crystal & space group & case & functional & remark & result \\
\hline
PtAg$_3$ & P$\bar{6}$m2 & - & r2SCAN+rVV10 & - & density of states within about 0.4 eV of the Fermi level 0.315 states/eV per atom \\
D024 TiPd$_3$ & P6$_3$/mmc & Ru on the Ti site (RuTi) (site 1 of 2), site fraction 1/12 & DFT-PBEsol & - & density of states within about 0.4 eV of the Fermi level 0.490 states/eV per atom; spin polarisation near the Fermi level -2.24 %; net spin moment of the cell 2.997 μB; largest spin moment on one atom 1.686 μB \\
Zr$_6$PdSn$_2$ & P31m & Bi on the Sn site (BiSn), site fraction 1/6 & hybrid DFT (HSE06) & - & density of states within about 0.4 eV of the Fermi level 0.664 states/eV per atom \\
Co$_3$PdNi$_4$ & R3m & Au on the Ni site (AuNi) (site 3 of 4), 25% Au substitution & DFT-PBEsol & - & density of states within about 0.4 eV of the Fermi level 1.191 states/eV per atom; spin polarisation near the Fermi level -63.76 %; net spin moment of the cell 7.305 μB; largest spin moment on one atom 1.857 μB \\
Y4CS3 & I4/mmm & N substituting for S (site 1 of 2), 1 in 12 & r2SCAN+rVV10 & - & density of states within about 0.4 eV of the Fermi level 0.256 states/eV per atom \\
MgLa$_2$Sn$_8$ & Cmmm & - & r2SCAN-L & - & density of states within about 0.4 eV of the Fermi level 0.542 states/eV per atom \\
Zr2Ta3Ir & P63/mmc & neutral Ta vacancy, 36-atom cell & HISS & - & density of states within about 0.4 eV of the Fermi level 0.511 states/eV per atom \\
Ge$_3$Si$_2$C & P3m1 & neutral Si-on-Ge antisite (SiGe) (next to 1 C), 54-atom simulation cell & hybrid DFT (HSE06) & - & density of states within about 0.4 eV of the Fermi level 0.055 states/eV per atom \\
zirconium ruthenium phosphide (ZrRuP) & P31m & As on the P site (AsP) (next to 3 Ru and 6 Zr), site fraction 1/9 & DFT-PBEsol & doubtful: the average over energy may be far from the value at the Fermi level itself, and can even change the other way & density of states within about 0.4 eV of the Fermi level 0.517 states/eV per atom \\
La2Ni2GeSi & P-6m2 & Pt substituting for Ni (next to 3 Ge), 1 in 8 & DFT (r2SCAN) & - & density of states within about 0.4 eV of the Fermi level 0.846 states/eV per atom \\
Al$_3$InB$_4$Sb$_6$As$_2$ & Cm & - & r2SCAN+rVV10 & - & density of states within about 0.4 eV of the Fermi level 0.076 states/eV per atom; energy of mixing from In2B2Sb3As and Al2B2Sb3As in the P3m1 structure 3.739 meV/atom \\
Ca$_3$Mg$_3$In$_2$ & P$\bar{6}$2m & neutral missing In atom (VIn), 24-atom simulation cell & DFT-PBEsol & - & density of states within about 0.4 eV of the Fermi level 0.727 states/eV per atom \\
Sc$_3$Si$_5$ & P31m & neutral missing Si atom (VSi) (3-fold site), 24-atom simulation cell & DFT (r2SCAN) & - & density of states within about 0.4 eV of the Fermi level 0.364 states/eV per atom \\
Zr$_3$NbC$_4$ & Cmmm & B on the C site (BC) (next to 2 Nb and 4 Zr), 12.5% B substitution & mBEEF & - & density of states within about 0.4 eV of the Fermi level 0.187 states/eV per atom \\
Ti$_2$NbRh$_3$ & P4/mmm & - & r2SCAN+SOC & - & density of states within about 0.4 eV of the Fermi level 0.914 states/eV per atom \\
Sr$_2$Au$_3$Ga & Pmm2 & - & HSE12 & - & density of states within about 0.4 eV of the Fermi level 0.429 states/eV per atom \\
NaTi$_5$Se$_8$ & C2/m & neutral missing Se atom (VSe) (site 3 of 4), 28-atom simulation cell & DFT-PBEsol & - & density of states within about 0.4 eV of the Fermi level 0.754 states/eV per atom \\
Ba$_2$Ga$_3$Si & Fmmm & Ge on the Si site (GeSi), site fraction 1/4 & DFT (r2SCAN) & - & density of states within about 0.4 eV of the Fermi level 0.415 states/eV per atom \\
AuAg$_2$In & I4/mmm & Ni on the Ag site (NiAg), site fraction 1/18 & DFT (r2SCAN) & - & density of states within about 0.4 eV of the Fermi level 0.301 states/eV per atom \\
SrPd$_4$In & F$\bar{4}$3m & K on the Sr site (KSr), 25% K substitution & WC & doubtful & density of states within about 0.4 eV of the Fermi level 0.476 states/eV per atom \\
B20 PdAl & - & Cu on the Pd site (CuPd), site fraction 1/16 & r2SCAN+rVV10 & - & density of states within about 0.4 eV of the Fermi level 0.210 states/eV per atom \\
Zr$_3$TiWSi$_3$ & P$\bar{6}$c2 & Hf on the Ti site (HfTi), site fraction 1/4 & mBEEF & - & density of states within about 0.4 eV of the Fermi level 0.564 states/eV per atom \\
V$_3$RuTe$_6$ & R$\bar{3}$ & - & DFT-PBEsol & not the ground state & density of states within about 0.4 eV of the Fermi level 0.878 states/eV per atom; spin polarisation near the Fermi level 58.62 %; elastic constant C11 55.96 GPa; elastic constant C12 69.90 GPa; elastic constant C13 55.51 GPa; elastic constant C33 106.0 GPa \\
HfPd$_4$Al$_3$ & R$\bar{3}$m & Zr on the Hf site (ZrHf), site fraction 1/4 & r2SCAN+rVV10 & - & density of states within about 0.4 eV of the Fermi level 0.440 states/eV per atom \\
HfTi$_2$N & Cmmm & - & DFT (LDA) & - & density of states within about 0.4 eV of the Fermi level 0.572 states/eV per atom \\
BaMgAu$_2$Ga & I$\bar{4}$m2 & Cd on the Au site (CdAu), site fraction 1/10 & r2SCAN+SOC & - & density of states within about 0.4 eV of the Fermi level 0.516 states/eV per atom \\
Fe2SSe & P4mm & Cl substituting for S, 1 in 8 & rVV10 & doubtful & density of states within about 0.4 eV of the Fermi level 0.763 states/eV per atom \\
ScRhPt₂ & P4/mmm, no. 123 & neutral Sc-site vacancy, 32-atom host supercell & DFT (r2SCAN) & - & density of states within about 0.4 eV of the Fermi level 0.822 states/eV per atom \\
V$_5$Mn$_6$Al & Immm & neutral missing Mn atom (Va$_\text{Mn}$) (next to 2 Al, 6 Mn and 6 V), 24-atom simulation cell & mBEEF & doubtful & density of states within about 0.4 eV of the Fermi level 0.561 states/eV per atom; spin polarisation near the Fermi level -5.12 %; net spin moment of the cell 6.881 μB; largest spin moment on one atom 3.096 μB \\
TaNi$_2$AlGe$_2$ & I4mm & - & SCAN & - & density of states within about 0.4 eV of the Fermi level 0.380 states/eV per atom \\
Ir$_3$RhAl$_6$ & P3m1 & neutral missing Al atom (VAl) (site 3 of 6), 30-atom simulation cell & DFT-PBEsol & - & density of states within about 0.4 eV of the Fermi level 0.430 states/eV per atom \\
W$_3$S$_2$ & I4/mmm & - & r2SCAN+rVV10 & - & density of states within about 0.4 eV of the Fermi level 0.692 states/eV per atom \\